Computed values

| Compound | Space group | Method | Result |
|---|---|---|---|
| Cs4Nb3Si4O17 | C2/m | r²SCAN | mean atoms-in-molecules (AIM) charge on Cs 0.88 e; mean atoms-in-molecules (AIM) charge on Nb 2.83 e; mean atoms-in-molecules (AIM) charge on Si 3.32 e; mean atoms-in-molecules (AIM) charge on O -1.49 e |
| Ba2Pd4PtBi3 | P-4m2 | r²SCAN+rVV10 | worst-axis ρ0λ 43.1 ×10⁻¹⁶ Ω m² |